Simulation summary

Formula & Case & Theory & Ionization potential [eV] \\
\hline
epsilon-indium monoselenide & two-dimensional crystal, layer number N = 1 & PBE+D3(BJ) & 6.00 \\